DFT results

Ba₂Pd₆GaAl (No. 148) by PBEsol => unit cell dimension a 6.639 Å, unit-cell parameter c 16.36 Å, mass per unit volume 8.059 g/cm³, mean distance to the closest neighbouring atom 2.627 Å, shortest nearest-neighbor distance 2.470 Å
Hf3ZrTiN5 (R3m), As substituting for N (site 2 of 5), 1 in 20 by r2SCAN => unit cell dimension a 3.213 Å, unit-cell parameter c 39.24 Å, average of the 6 shortest interatomic distances from the doping site 2.482 Å, change in average atomic volume 3.455 %
Ta₂Si (No. 140), Cu atom occupying a Si lattice site (CuSi), 1 out of 8 by r2SCAN => unit cell dimension a 6.184 Å, unit-cell parameter c 5.019 Å, average of the 10 shortest interatomic distances from the doping site 2.600 Å, change in average atomic volume -0.084 %
Sr₂CoTeO₆ (No. 14), Sb atom occupying a Co lattice site (SbCo), 1 out of 4 by r2SCAN => unit cell dimension a 5.704 Å, unit-cell parameter b 5.698 Å, unit-cell parameter c 9.885 Å, average of the 6 shortest interatomic distances from the doping site 2.169 Å, change in average atomic volume 4.370 %